Crystal	Space group	Method	Density of states N(E) averaged over approximately EF ± 0.2 eV [states/eV per atom]	⟨vF⟩ [10⁵ m/s]	Spin polarisation of the electronic states near the Fermi level [%]	Maximum local spin moment [μB]
CoMgO2	P4/mmm, no. 123	DFT-LDA	0.756	2.571	-74.97	1.322